Simulation summary

1. amorphous In-Ga oxide (In:Ga = 1:1), 14 O atoms (those within 4 Å of the defect) at an O vacancy holding one H (charge -1; as H on metal; the missing O was bonded to 1 In and 2 Ga; nearest metals Ga at 2.0 Å, Ga at 2.2 Å, In at 2.3 Å, In at 2.8 Å and In at 3.5 Å): DFT-r2SCAN (remark: not checked against measurements; a learned potential made the glass; metals trap two of the electrons, and in HSE06 such forms are almost never as stable as charge +1; includes a lasting rearrangement of the glass; without the cell's charged background, about 0.2 eV higher per unit of positive charge) mean initial-state chemical shift in O 1s binding energy with respect to the same sites in the defect-free host 0.12 eV
2. a-In–Ga–Zn–O with cation ratio In:Ga:Zn = 5:1:3, 13 O atoms (those within 4 Å of the defect) at an O vacancy holding one H (charge -1; as H on metal; the missing O was bonded to 2 In and 2 Zn; nearest metals Zn at 1.7 Å, Zn at 2.0 Å, In at 2.3 Å, In at 2.4 Å and Ga at 3.5 Å): DFT-r2SCAN (remark: not checked against measurements; a learned potential made the glass; it may ionize in a larger cell; metals trap two of the electrons, and in HSE06 such forms are almost never as stable as charge +1; without the cell's charged background, about 0.2 eV higher per unit of positive charge) mean initial-state chemical shift in O 1s binding energy with respect to the same sites in the defect-free host 0.03 eV
3. a-Ga-Zn-O (cation ratio Ga:Zn = 1:5), 13 non-hydroxyl O atoms (those within 4 Å of the defect) at interstitial H (charge -1; as a hydroxyl; nearest metals Zn at 2.3 Å, Zn at 2.5 Å, Zn at 2.8 Å, Zn at 3.0 Å and Zn at 3.4 Å): DFT-r2SCAN (remark: not checked against measurements; a learned potential made the glass; metals trap two of the electrons, and in HSE06 such forms are almost never as stable as charge +1; includes a lasting rearrangement of the glass; without the cell's charged background, about 0.2 eV higher per unit of positive charge) mean initial-state chemical shift in O 1s binding energy with respect to the same sites in the defect-free host -0.08 eV
4. amorphous In-Zn oxide (In:Zn = 1:2), 13 non-hydroxyl O atoms (those within 4 Å of the defect) at interstitial H (charge -1; as a hydroxyl; nearest metals Zn at 2.2 Å, Zn at 2.2 Å, Zn at 2.6 Å, In at 2.7 Å and In at 2.9 Å): DFT-r2SCAN (remark: not checked against measurements; a learned potential made the glass; it may ionize in a larger cell; metals trap two of the electrons, and in HSE06 such forms are almost never as stable as charge +1; without the cell's charged background, about 0.2 eV higher per unit of positive charge) mean initial-state chemical shift in O 1s binding energy with respect to the same sites in the defect-free host 0.03 eV
5. a-In–Ga–Zn–O with cation ratio In:Ga:Zn = 1:4:1, 14 O atoms (those within 4 Å of the defect) at interstitial H (charge -1; as H on metal; nearest metals In at 1.8 Å, In at 3.0 Å, Ga at 3.1 Å, Ga at 3.2 Å and Ga at 3.2 Å): DFT-r2SCAN (remark: not checked against measurements; a learned potential made the glass; usually not the lowest form at this charge; includes a lasting rearrangement of the glass; without the cell's charged background, about 0.2 eV higher per unit of positive charge) mean initial-state chemical shift in O 1s binding energy with respect to the same sites in the defect-free host -0.04 eV
6. a-In–Ga–Zn–O with cation ratio In:Ga:Zn = 1:3:6, 84 O atoms, defect-free, melt-quenched sample 6: DFT-r2SCAN (remark: not checked against measurements; a learned potential made the glass) average O 1s binding energy of the 6 atoms bound to 1 In, 1 Ga and 1 Zn relative to that of all O atoms (initial-state approximation) -0.25 eV, average O 1s binding energy of the 6 atoms bound to 1 In, 1 Ga and 2 Zn relative to that of all O atoms (initial-state approximation) -0.01 eV, mean initial-state 1s binding energy of the 9 O atoms bound to 4 Zn minus that of all O atoms -0.01 eV
7. a-In–Ga–Zn–O with cation ratio In:Ga:Zn = 10:1:1, 14 O atoms (those within 4 Å of the defect) at an O vacancy holding one H (charge +1; as H on metal; the missing O was bonded to 3 In and 1 Zn; nearest metals In at 2.2 Å, In at 2.3 Å, Zn at 2.7 Å, In at 2.7 Å and Zn at 3.6 Å): DFT-r2SCAN (remark: not checked against measurements; a learned potential made the glass; without the cell's charged background, about 0.2 eV higher per unit of positive charge) mean initial-state chemical shift in O 1s binding energy with respect to the same sites in the defect-free host 0.09 eV
8. amorphous In-Ga-Zn oxide (In:Ga:Zn = 1:2:1), 12 non-hydroxyl O atoms (those within 4 Å of the defect) at interstitial H (charge +1; as a hydroxyl; nearest metals Zn at 2.3 Å, In at 2.4 Å, Ga at 2.6 Å, In at 2.6 Å and Ga at 2.8 Å): DFT-r2SCAN (remark: not checked against measurements; a learned potential made the glass; without the cell's charged background, about 0.2 eV higher per unit of positive charge) mean initial-state chemical shift in O 1s binding energy with respect to the same sites in the defect-free host 0.15 eV